Simulation summary

* Pt3Hg (Pm-3m): PET-OMAD-S (machine-learned potential) minimum optical phonon frequency ω_min at the Γ point (imaginary modes negative) 102.8 cm^-1
* ScGa3O6 (Cm, monoclinic): DFT-PBEsol enthalpy of formation -2.31 eV atom⁻¹